First-principles data

Crystal; Case; Method; Remark; Electrostatic potential step (vacuum above minus below) [mV]; Out-of-plane 2D polarization (positive upward) [pC/m]
4-layer MoS₂ structure ordered AbA, BaB, AbA, BaB from bottom to top; sites lettered from the bottom, anions in capitals; HSE06-D3(BJ) on r²SCAN+rVV10 geometries; not checked against measurements; 0.0; 0.000